Q: What does r2SCAN give for a neutral Ru-site vacancy (V$_{\mathrm{Ru}}$) in RuPt [R$\bar{3}$m] (32-atom cell)?
A: The DOS within ~0.4 eV of E$_{F}$ is 1.251 states/eV per atom.

Task: estimate the HSE06 result for Ru2CoCuAl4 [P4mm] (remark: doubtful: it includes the strain energy of another functional's geometry).
Answer: formation energy from the elements -0.64 eV/atom

Q: What does LDA give for an Au atom occupying an Ag lattice site (Au$_{\mathrm{Ag}}$) (site 4 of 5) in Ag$_{5}$Al$_{7}$ [Pm] (1 in 10)?
A: The DOS within ~0.4 eV of E$_{F}$ is 0.321 states/eV per atom.

Q: What does HSE06 give for Y$_{3}$BiC$_{6}$N$_{12}$ [R3]?
A: The calculated VBM–CBM gap is 4.38 eV.

Task: estimate the LDA result for a Pb substitutional (Pb$_{\mathrm{Ni}}$) in Ni (1 in 27) (remark: doubtful).
Answer: net spin magnetization integrated over the cell 13.65 Bohr magnetons

Q: What does PBEsol give for BaEr$_{2}$NiO$_{5}$(100) surface [Immm] (3.7 Å film)?
A: The magnetization M is 0.88 μB per atom.

Q: What does HSE06 give for the (100) surface of MgTe [P42/mnm] (3.9 Å film)?
A: The mean nearest-neighbour (NN) spacing is 2.724 angstrom, the film thickness t from the outermost nuclear positions is 1.446 angstrom and the shortest interatomic contact is 2.724 angstrom.

Q: What does MACE-MPA-0 (machine-learned potential) give for Mn$_{3}$Fe$_{3}$Co$_{5}$Si$_{5}$ [R3m]?
A: The formation energy from the elements is -0.44 eV/atom.